AgCuS4Sb in Imma, neutral antimony on the copper site, calculated in a cell of 28 atoms by DFT-PBEsol → electronic density of states near the Fermi level (within about 0.4 eV) 0.469 states/eV per atom
Ge3Si5Sn2 in Imm2, neutral lithium interstitial, calculated in a cell of 30 atoms by DFT-HSE06 → calculated maximum gap around the Fermi energy 0.587 eV, calculated occupied-unoccupied gap 0.000 eV